According to r²SCAN+rVV10, polar orthorhombic Hf$_{0.5}$Zr$_{0.5}$O$_2$ (space group 29) with a cation-site Sn fraction of 6.25% (clamped to the polar phase's (001) plane at 0% biaxial strain, in its own lowest orientation, one quasi-random Hf15Zr15Sn2O64 cell) has a Sn effective coordination number of 6.5, an average bond length of Sn of 2.114 Å, a Hf effective coordination number of 6.8, an average bond length of Hf of 2.132 Å, a Zr effective coordination number of 6.8 and an average bond length of Zr of 2.145 Å.